DFT results

delta-WC by r2SCAN + SOC + Boltzmann transport (remark: the same calculation in r2SCAN missed its lab check) => phonon-limited resistivity at 373 K (along a) 22.7 μΩ cm, phonon-limited resistivity at 373 K (along c) 20.7 μΩ cm, phonon-limited resistivity at 373 K (averaged over directions) 22.0 μΩ cm
monoclinic HfO2 (P21/c), Rh on Hf's site, net spin 3 μB at charge +2 and 2 μB at charge +1 by DD-r2SCAN (remark: the same atoms are lower as another defect; the spin is unsure) => mass-weighted displacement ΔQ between the charge states (+2/+1) 3.12 amu^½ Å, largest displacement of an atom between the charge states (+2/+1) 0.13 Å
bare CoSi2(111), ending in a Si-Co-Si trilayer, surface Co atom (bonded to 7 Si, and to Si of the adsorbate; 0.4 Å below the adsorbate-free surface's top heavy atom) beside reacted SiF4 (split into F3Si (on Co) and F (on Si)), coverage 0.91 per nm² by r2SCAN+rVV10 (remark: other products may be lower) => shortest bond length Co-Si 2.25 Å, longest bond length Co-Si 2.46 Å, bond length Co-Si (to the adsorbate) 2.29 Å
a-SiO2 (4.1 OH/nm²), reaction [C4H9O3P]H* + MoOCl4 → [C4H9O3P]MoOCl3* + HCl at a full inhibitor layer of butylphosphonic acid (bound by BuPO3H2 + OH* → PC4H10O3* + H2O; 3.4 per nm²), less one molecule per cell,, A = 1.45 nm² per cell by optB88-vdW//r2SCAN+rVV10 (remark: not checked against measurements; a chelated product may be lower; one patch of a glass that a learned potential made; the slab has a lower form) => reaction energy (from the separated reactants to the separated products) 0.58 eV